Simulation summary

Formula	Case	Method	Remark	Result
a-HfO$_{2}$ (6.7 OH/nm²)	reaction O-[C6H11]* + Ru(EtCp)2 → O-Ru(EtCp)* + [C6H11]EtCp (Ru(EtCp)2 = bis(ethylcyclopentadienyl)ruthenium) at a full inhibitor layer of 3-hexyne (bound by hexyne + H* → C6H11*; 2.5 per nm²), A = 1.19 nm² per cell	rev-vdW-DF2//r²SCAN+rVV10	not checked against measurements; an unconfirmed saddle; one patch of a glass that a learned potential made	transition-state energy (relative to the separated reactants) 3.01 eV; activation barrier (from the adsorbed state) 3.68 eV
amorphous InGaO_x (In/Ga = 1/5)	O atom (bonded to 2 In and 1 Ga; 2.46 Å from the defect) at interstitial H (charge +1; as a hydroxyl; nearest metals Ga at 2.3 Å, Ga at 2.4 Å, Ga at 2.5 Å, In at 3.1 Å and In at 3.2 Å)	HSE06 on r²SCAN geometries	such values missed their lab check; a learned potential made the glass	quadrupole coupling C_Q of ¹⁷O 5.34 MHz
amorphous mixed oxide of indium, gallium and zinc in the atomic proportions 2:1:3	H atom (neighbours Ga at 1.58 Å (which has 3 O), Ga at 1.97 Å (5 O); nearest O at 2.42 and 2.56 Å) at interstitial H (charge -1; as H on metal; nearest metals Ga at 1.6 Å, Ga at 2.0 Å, Zn at 2.6 Å, Zn at 3.1 Å and In at 3.3 Å)	LAK on r²SCAN geometries	such values missed their lab check, which had only other elements; a learned potential made the glass; usually not the lowest form at this charge	quadrupole coupling C_Q of ²H 0.095 MHz; field-gradient asymmetry η 0.04
aqueous conversion of [Hf(C2H4NO2)(OH)4]⁻ (distorted octahedral, singlet, ligand bound by 1 amine N and 1 carboxyl O) to [Hf(C2H4NO2)(OH)4(H2O)]⁻ (pentagonal bipyramidal, singlet, ligand bound by 1 amine N and 1 carboxyl O)	balanced by liquid water; ligand, in any protonation state: glycinate	r²SCAN-D4/SMD//B3LYP-D4 with no outer waters	not checked against measurements	standard Gibbs energy change at 25 °C 23.3 kJ/mol
O vacancy in the near-interface region of amorphous Al$_{2}$O$_{3}$ on (001)-oriented bixbyite In$_{2}$O$_{3}$	0.1 Å into the amorphous Al2O3 from interface 1, total charge +2, reaction: H in the O vacancy + H on a nearby anion → the vacancy + H2	r2SCAN	one path at one site in one model; an end point may not be fully relaxed; may include a change elsewhere in the stack; more than one step, with one saddle converged; the path dips below its end; not checked against measurements	reverse barrier 0.27 eV
gaseous GaMeI⁻	anion of: iodo(methyl)gallium	ωB97M-V//ωB97X-D3(BJ)	-	ground-state spin multiplicity 1
AlH2Cp adsorbed on Al/Sc-terminated Al3Sc(111)	-	detailed balance with unit sticking on rev-vdW-DF2	this method missed its lab check on binding energies; some starts fell apart, so it may be short-lived	log10 of the desorption rate constant in s⁻¹ (200 °C) -0.5; log10 of the desorption rate constant in s⁻¹ (300 °C) 2.6; log10 of the desorption rate constant in s⁻¹ (400 °C) 4.8
SiH2(NEt2)2 adsorbed on bare anatase TiO2(101)	coverage 0.52 per nm², reacted: its Si on 1 O, rearranged, and in the adsorbate 1 Si-H bond opened and 1 N-H bond formed	rev-vdW-DF2//r²SCAN+rVV10	not checked against measurements; electrons probably enter the slab's conduction band, so it's sensitive to the cell and method; other products may be lower	reactive adsorption energy from the gas (negative if exothermic) -2.02 eV
unsaturated bond on a C atom bonded to three Si atoms, close to the interface of SiO$_{2}$ on the polar faces of 4H-SiC, model 2	0.8 Å into the 4H-SiC from interface 2, the C face, (000-1), of 4H-SiC against SiO2, total charge 0, reaction: C• + H2 → C-H + H	HSE06	one path at one site in one model; this method missed its lab check	forward barrier 0.94 eV; reverse barrier 0.76 eV; reaction energy (final less initial state) 0.17 eV
silyl-transfer reaction Nb(CH$_{3}$)$_{3}$Cl$_{2}$ + SiH$_{4}$ → Nb(SiH$_{3}$)(CH$_{3}$)$_{2}$Cl$_{2}$ + CH$_{4}$ in the gas phase	-	ωB97X-D3(BJ)	-	reaction entropy at 298 K and 1 bar -9.2 J/(mol K); zero-point contribution to the reaction enthalpy 11.6 kJ/mol
amorphous InGaZnO$_{4}$ quenched at 270 K/ps	H atom (neighbours Zn at 1.70 Å (which has 4 O); nearest O at 2.33 and 2.37 Å) with the most spin in its sphere at interstitial H (charge 0; as H on metal; nearest metals Zn at 1.7 Å, Ga at 2.4 Å, Zn at 2.5 Å, Ga at 2.8 Å and In at 3.0 Å)	r2SCAN	a learned potential made the glass; the structure isn't a minimum in HSE06; this form is never the stable one in HSE06	isotropic ¹H hyperfine coupling 908 MHz; principal ¹H hyperfine value (smallest in size) 905 MHz; principal ¹H hyperfine value (middle in size) 909 MHz; principal ¹H hyperfine value (largest in size) 911 MHz
antipolar Pbca-Hf$_{0.5}$Zr$_{0.5}$O$_{2}$ with 18.8% of the host cations replaced by scandium and 4.69% of the oxygen sites left vacant to compensate	unstressed, disorder represented by a single Hf$_{13}$Zr$_{13}$Sc$_{6}$O$_{61}$ quasirandom cell	r²SCAN+rVV10	-	volume per cation site 33.11 Å³